Computed values

## GaN, complex formed by calcium incorporated on the gallium sublattice and tin incorporated on the gallium sublattice, charge +1, spin 1/2, about C1 symmetry, nucleus: Ga with 4 N at 1.92 to 1.99 Å, 1.99 Å from the atom with the most spin
DD-PBE0 on HSE06 geometries results
remark: the isotropic part lacks core polarization
isotropic ⁶⁹Ga hyperfine coupling a: -77.5 MHz
axial ⁶⁹Ga hyperfine coupling b (A∥ = a + 2b): -1.99 MHz